r²SCAN molecular dynamics run on initially bare Si(100), with buckled dimers (p(2×2)), after adding 13.5 Cl per nm², one impact of a neutral 25 eV Ar atom, incident along the normal, on a line that passes 1.76 Å from Cl 2.7 Å below the top and 1.50 Å from Si 7.7 Å below the top, slab at 0 K (remark: one trajectory, not a mean) finished: kinetic energy of all atoms neither sputtered nor reflected at the end of the run (732 fs) = 4.75 eV, increase in potential energy at the end of the 732 fs run = 5.97 eV, final energy loss to the surrounding solid through damping after 732 fs = 13.01 eV
r²SCAN molecular dynamics run on uncovered GaN(10-10) substrate, one impact of a neutral 15 eV Ar atom, incident along the normal, on a line that passes 1.79 Å from N at the top and 1.80 Å from Ga 0.3 Å below the top, slab at 0 K (remark: one trajectory, not a mean) finished: kinetic energy of all atoms neither sputtered nor reflected at the end of the run (218 fs) = 5.42 eV, increase in potential energy at the end of the 218 fs run = 4.82 eV, final energy loss to the surrounding solid through damping after 218 fs = 0.77 eV